| Compound | Case | Method | Shortest S–La bond length, q = -1 [Å] | Displacement of S from the lattice site in charge state -1 [Å] |
|---|---|---|---|---|
| cubic lanthanum oxide | S(O) | r²SCAN | 2.67 | 0.49 |